{"formula": "dried a-SiO2 with strained, exposed Si atoms and 1.4 free OH groups per nm²", "case": "F atom (in C5HF6O2; bonded to C; one of 6 alike) of reacted hexafluoroacetylacetone (enol) (split into C5HF6O2 (on Si) and H (on O)), coverage 0.69 per nm²", "xc": "r2SCAN+rVV10", "remark": "one small patch, and a learned potential made the glass; the surface is metastable, as it has a lower form; other products may be lower", "length of the F–C bond [angstrom]": 1.34, "z − z(top heavy atom of the adsorbate-free surface) [angstrom]": 2.1}